First-principles data

crystal	symmetry	case	theory	result
La₂BiO₂	I4/mmm, tetragonal	+1.6% biaxial strain in the (001) plane, other dimensions held	SevenNet-l3i5 (machine-learned potential)	strain energy per atom 5.151 meV atom⁻¹; direction-averaged in-plane stress σ_ip (positive for tension) 2.092 GPa
CaZrGeO5	C2/c	-1.6% biaxial strain in the (001) plane	CHGNet 0.3.0 (machine-learned potential)	strain energy per atom 3.713 meV atom⁻¹; direction-averaged in-plane stress σ_ip (positive for tension) -2.715 GPa
ordered AlAs₀.₅Sb₀.₅	R3m, rhombohedral	+1% uniaxial strain along [11-20]	PET-MAD-S 1.6 (machine-learned potential)	strain energy per atom 0.684 meV atom⁻¹; uniaxial normal stress (compression negative) 0.826 GPa
B₃P₂Sb	P3m1, trigonal	-1% biaxial strain in the (0001) plane	r2SCAN	strain energy per atom 3.310 meV atom⁻¹; direction-averaged in-plane stress σ_ip (positive for tension) -3.800 GPa
mercury telluride (HgTe)	P4₂/mnm, tetragonal	+1.5% biaxial strain in the (001) plane, other dimensions held	r2SCAN	strain energy per atom 3.818 meV atom⁻¹; direction-averaged in-plane stress σ_ip (positive for tension) 1.049 GPa
tetradymite-type Bi₂Te₂Se	-	-3% uniaxial strain along [1-100]	PET-OMat-S+D3(BJ) (machine-learned potential)	strain energy per atom 3.807 meV atom⁻¹; uniaxial normal stress (compression negative) -1.199 GPa
strontium dialuminate (SrAl₄O₇)	C2/c, monoclinic	+2% uniaxial strain along [010]	r2SCAN	strain energy per atom 2.754 meV atom⁻¹; uniaxial normal stress (compression negative) 3.412 GPa
ordered Ta₀.₅Nb₀.₅SiC₂	P3m1, trigonal	-1.5% biaxial strain in the (10-10) plane	PET-OMat-S (machine-learned potential)	strain energy per atom 6.763 meV atom⁻¹; direction-averaged in-plane stress σ_ip (positive for tension) -5.968 GPa
Pb₂MgSSe₂	Imm2, orthorhombic	-0.75% uniaxial strain along [100]	PET-OMat-S (machine-learned potential)	strain energy per atom 0.283 meV atom⁻¹; uniaxial normal stress (compression negative) -0.467 GPa
In₅Ga₂P₅As₂	R3m, rhombohedral	+1.5% biaxial strain in the (0001) plane, other dimensions held	PBEsol	strain energy per atom 5.317 meV atom⁻¹; direction-averaged in-plane stress σ_ip (positive for tension) 2.229 GPa
SrBi₂S₆	P-31m, trigonal	+1% uniaxial strain along [1-100]	r2SCAN+SOC	strain energy per atom 0.267 meV atom⁻¹; uniaxial normal stress (compression negative) 0.287 GPa
LiLa₂AuO₂Se₂	P-4m2, tetragonal	+0.8% biaxial strain in the (001) plane	MACE-MPA-0 (machine-learned potential)	strain energy per atom 0.934 meV atom⁻¹; direction-averaged in-plane stress σ_ip (positive for tension) 0.954 GPa
ordered Mg₀.₂₅Zn₀.₇₅S	P-43m, cubic	-4.5% biaxial strain in the (001) plane, other dimensions held	PBEsol	strain energy per atom 47.14 meV atom⁻¹; direction-averaged in-plane stress σ_ip (positive for tension) -8.672 GPa
CaBi₂SnO₆	R3, rhombohedral	-0.5% uniaxial strain along [11-20]	r2SCAN	strain energy per atom 0.041 meV atom⁻¹; uniaxial normal stress (compression negative) -0.176 GPa
PbCdSn₂Se₄	C2/m, monoclinic	+3% biaxial strain in the (010) plane, other dimensions held	r2SCAN	strain energy per atom 13.38 meV atom⁻¹; direction-averaged in-plane stress σ_ip (positive for tension) 2.289 GPa
ordered Ge₀.₂₅Si₀.₇₅	R3m, rhombohedral	+0.8% biaxial strain in the (0001) plane	vdW-DF3-opt1	strain energy per atom 1.651 meV atom⁻¹; direction-averaged in-plane stress σ_ip (positive for tension) 1.581 GPa